Calculated properties

Ru3Co2 (space group P-3m1) by r²SCAN -> DOS within ~0.2 eV of E_F 0.949 states/eV per atom, spin polarisation in the vicinity of the Fermi level -5.33 %, maximum site-projected spin moment 1.827 μB
Ru4RhNi (space group P3m1), (11-20) surface, 4.0 Å film by r²SCAN -> DOS within ~0.2 eV of E_F 1.731 states/eV per atom